First-principles data

R-3m PdCoO2(0001) on P-31m CdAs2O6(10-12) | r2SCAN+rVV10 with HSE06 band edges (remark: this method failed a lab check: a barrier's change between two metals on one substrate) | Schottky barrier Φ_n: 0.68 eV | Schottky barrier Φ_p: 3.54 eV
aluminum arsenate (01-12) with a HgIn(01-12) overlayer | r2SCAN+rVV10 with HSE06 band edges (remark: this method failed a lab check: a barrier's change between two metals on one substrate) | Schottky barrier Φ_n: 1.55 eV | Schottky barrier Φ_p: 4.68 eV
BaZrN₂(001)/platinum diarsenide (100) junction | r2SCAN+rVV10 | work of separation W_sep: 1.02 J m-2 | shortest distance across the interface: 1.93 Å | interface dipole: -3.75 eV
molybdenum diboride (10-11)/fcc cobalt(110) junction | r2SCAN+rVV10 | work of separation W_sep: 4.84 J m-2 | shortest distance across the interface: 1.97 Å | contact potential across the interface: 0.52 eV